When Si15Cl [Cm] (intermediate pair configuration) is calculated with PBEsol, the minimum distance between the two chlorine atoms is 3.153 Å.